Crystal; Symmetry; Case; Functional; Remark; Result
BiY5Zn2; I4/mcm, no. 140; Pd(Zn), 1 in every 8 substituted; r2SCAN; -; "unit-cell parameter a 8.118 Å; unit-cell parameter c 13.01 Å; avg. dopant–NN distance (9 neighbors) 3.014 Å; relative change in mean atomic volume -0.166 %"
Ga2SnTe; I-42d; (110) surface, 10.9 Å film; HLE16; -; ionization potential (IP) 5.5 eV
(010)-oriented RbSb surface; P2_1/c, no. 14; film 17.9 angstroms in thickness; WC; -; work function Φ 2.6 eV
NbTe4W; P-3m1, no. 164; In(W), 1 in every 6 substituted; r2SCAN-L; -; DOS near EF (about ±0.4 eV) 0.670 states/eV per atom
Al2PSb; P-4m2, no. 115; -; B3LYP+SOC; -; average volume per atom 25 Å³/atom
AlNi9Ta2; P4/mmm, no. 123; Mo(Ta), 1 in every 8 substituted; r2SCAN; -; DOS near EF (about ±0.4 eV) 0.751 states/eV per atom
Ti2TaSn; P4/mmm; (110) surface, 9.6 Å film; WC; doubtful: it includes the strain energy of another functional's geometry; γ_surf 1.8 J/m^2
Ge2S2Te; Cc, no. 9; -; r2SCAN0; -; "calculated max. energy gap near EF 2.989 eV; calculated HOMO-LUMO energy gap ΔEHL 2.989 eV"
ZrTi2O6; C2; neutral Zr vacancy, 36-atom cell; PBEsol; -; "M_tot per cell 2 Bohr magnetons; largest single-site spin moment (m_max) 0.391 Bohr magnetons"
(100)-oriented C2Ge7Sn surface; I-4m2, no. 119; film 5.6 angstroms in thickness; LDA; doubtful: the cells may differ in a second way, such as a distortion that only some of them made, so their differences needn't come from the stated change; work function Φ 4.7 eV
HfZr2MoC4; R3m; Mn substituting for Mo, 1 in 4; r2SCAN; -; energy of substitution 0.8 eV
GeMgRh4Zn2; P4/mmm, no. 123; Ni(Zn) (site 2 of 2), 1 in every 8 substituted; r2SCAN; -; "DOS near EF (about ±0.4 eV) 0.375 states/eV per atom; degree of spin polarisation around EF -12.17 %; M_tot per cell 1.845 Bohr magnetons; largest single-site spin moment (m_max) 1.092 Bohr magnetons"